{"formula": "β-Si3N4(0001) with a mixed termination of 6.0 NH2 nm⁻² and 6.0 NH nm⁻²", "case": "etch step (*N)2SiF2 + PF5(g) → (*N)SiF3 + *N(PF4) (PF5 breaking the Si-N back bond; once the site has reacted with 1 HF; the site also has a dative bond to *NH2), 1.50 nm² cell", "xc": "r2SCAN+rVV10", "remark": "not checked against measurements", "adsorption energy before reaction (negative if bound) [eV]": -0.21, "reaction energy (from the separated reactants to the product) [eV]": 0.43}
{"formula": "Si(100)-(2×1), with one H on each dimer atom", "case": "reaction Si-H* + MnCp2 → Si-Mn(C5H5)* + CpH (ligand exchange on a hydrogen-ended surface), 1.18 nm² cell", "xc": "r2SCAN+rVV10", "remark": "not checked against measurements", "adsorption energy before reaction (negative if bound) [eV]": -0.85, "reaction energy (from the separated reactants to the separated products) [eV]": 0.21}
{"formula": "bare α-quartz SiO2(0001), closed by siloxane bridges", "case": "reaction Sn(NMe2)4 → Sn(NMe2)3* + NMe2* (dissociative adsorption), 1.44 nm² cell", "xc": "rev-vdW-DF2//r2SCAN+rVV10", "remark": "not checked against measurements", "adsorption energy before reaction (negative if bound) [eV]": -0.56}